At the HSE06 on r²SCAN geometries level, an O atom (bonded to 4 Zn; 3.71 Å from the defect) at an O vacancy holding two H (charge +2; as one H on metal and a hydroxyl; the missing O was bonded to 1 In and 3 Zn; nearest metals Zn at 1.9 Å, In at 1.9 Å, Zn at 2.0 Å, Zn at 3.1 Å and Zn at 3.2 Å) in reduced-density amorphous InGaZnO<sub>4</sub> (ρ = 4.75 g cm⁻³) (remark: such values missed their lab check; a learned potential made the glass) shows a ¹⁷O QCC (C_Q) of -2.70 MHz.
According to HSE06 on r²SCAN geometries, an O atom (bonded to 2 In and 1 Ga; 3.72 Å from the defect) at interstitial H (charge -1; as a hydroxyl; nearest metals In at 2.6 Å, In at 2.6 Å, In at 2.7 Å, Ga at 2.8 Å and In at 2.8 Å) in amorphous 2:2:1 indium-gallium-zinc oxide (remark: such values missed their lab check; a learned potential made the glass; it may ionize in a larger cell; metals trap two of the electrons, and in HSE06 such forms are almost never as stable as charge +1) has a ¹⁷O QCC (C_Q) of 4.53 MHz.
At the HSE06 on r²SCAN geometries level, an O atom (bonded to 2 In and 2 Zn; 3.46 Å from the defect) at interstitial H (charge -1; as a hydroxyl; nearest metals Zn at 2.2 Å, In at 2.6 Å, Zn at 2.9 Å, In at 3.1 Å and In at 3.1 Å) in amorphous In-Zn mixed oxide with a molar In-to-Zn ratio of 2:1 (remark: such values missed their lab check; a learned potential made the glass; the structure isn't a minimum in HSE06; it may ionize in a larger cell; metals trap two of the electrons, and in HSE06 such forms are almost never as stable as charge +1; includes a lasting rearrangement of the glass) shows a ¹⁷O QCC (C_Q) of -2.89 MHz.
According to r²SCAN with semicore states, an O atom (bonded to 3 In and 1 Ga at 2.13 to 2.20 Å) in amorphous 5:1:3 indium-gallium-zinc oxide (quenched structure 4, no defects) (remark: such values missed their lab check; a learned potential made the glass) has a ¹⁷O QCC (C_Q) of -1.79 MHz.
According to HSE06 on r²SCAN geometries, an O atom (bonded to 3 In at 2.09 to 2.12 Å) in amorphous 4:2:3 indium-gallium-zinc oxide (quenched structure 1, no defects) (remark: such values missed their lab check; a learned potential made the glass; the sign means little, as η is near 1) has a ¹⁷O QCC (C_Q) of -4.34 MHz.
According to HSE06 on r²SCAN geometries, an O atom (bonded to 1 In, 1 Ga and 2 Zn; 3.40 Å from the defect) at an O vacancy (charge 0; the missing O was bonded to 1 In, 1 Ga and 1 Zn; nearest metals Zn at 1.5 Å, Ga at 1.7 Å, In at 2.1 Å, Ga at 2.9 Å and Zn at 3.5 Å) in amorphous 2:1:1 indium-gallium-zinc oxide (remark: such values missed their lab check; a learned potential made the glass) has a ¹⁷O QCC (C_Q) of -2.34 MHz.
According to LAK on r²SCAN geometries, an O atom (bonded to 2 In and 1 Ga; 2.86 Å from the defect) at an O vacancy (charge 0; the missing O was bonded to 1 In and 2 Ga; nearest metals Ga at 1.4 Å, Ga at 1.6 Å, In at 2.6 Å, In at 3.8 Å and In at 3.9 Å) in amorphous In-Ga mixed oxide with a molar In-to-Ga ratio of 1:1 (remark: such values missed their lab check; a learned potential made the glass) has a ¹⁷O QCC (C_Q) of 3.61 MHz.
According to LAK on r²SCAN geometries, an O atom (bonded to 1 In and 2 Ga; 2.59 Å from the defect) at an O vacancy holding two H (charge 0; as two H on metals; the missing O was bonded to 4 Ga; nearest metals Ga at 1.6 Å, Ga at 2.1 Å, Ga at 2.3 Å, Ga at 2.3 Å and Ga at 3.2 Å) in amorphous In-Ga mixed oxide with a molar In-to-Ga ratio of 1:2 (remark: such values missed their lab check; a learned potential made the glass) has a ¹⁷O QCC (C_Q) of 4.50 MHz.
According to HSE06 on r²SCAN geometries, an O atom (bonded to 1 In, 1 Ga and 1 Zn at 1.87 to 2.20 Å) in amorphous 1:3:6 indium-gallium-zinc oxide (quenched structure 2, no defects) (remark: such values missed their lab check; a learned potential made the glass) has a ¹⁷O QCC (C_Q) of 4.35 MHz.
According to LAK on r²SCAN geometries, an O atom (neighbours Zn at 1.93 Å (which has 4 O), Zn at 1.98 Å (4 O), Zn at 2.00 Å (4 O), In at 2.11 Å (5 O); 2.29 Å from the defect) at an O vacancy (charge +2; the missing O was bonded to 1 Ga and 3 Zn; nearest metals Ga at 1.8 Å, Zn at 2.0 Å, Zn at 2.2 Å, Zn at 2.7 Å and In at 3.6 Å) in amorphous In-Ga-Zn oxide (In:Ga:Zn = 2:1:2) (remark: such values missed their lab check; a learned potential made the glass) has a ¹⁷O QCC (C_Q) of -2.17 MHz and a quadrupolar asymmetry of 0.47.
At the LAK on r²SCAN geometries level, an O atom (bonded to 3 In and 1 Ga; 2.40 Å from the defect) at interstitial H (charge +1; as a hydroxyl; nearest metals Ga at 2.4 Å, In at 2.5 Å, Ga at 2.5 Å, In at 2.6 Å and In at 3.3 Å) in amorphous In-Ga mixed oxide with a molar In-to-Ga ratio of 3:1 (remark: such values missed their lab check; a learned potential made the glass) shows a ¹⁷O QCC (C_Q) of -0.89 MHz.
At the LAK on r²SCAN geometries level, an O atom (bonded to 2 Ga and 1 Zn at 1.81 to 2.12 Å) in amorphous In-Ga-Zn oxide (In:Ga:Zn = 1:1:2) (defect-free, quenched sample 4) (remark: such values missed their lab check; a learned potential made the glass) shows a ¹⁷O QCC (C_Q) of -4.37 MHz.